compound; symmetry; functional; volume per atom [Å^3/atom]
tetragonal Ir2ZnAl; P4/mmm; GGA-PBEsol; 13.3